Computed values

Formula & Space group & System & Method & me* [m₀] \\
\hline
monoclinic Mn₂PbBr₆ & C2/m & sheet, 2 layers & HISS & 2.21 \\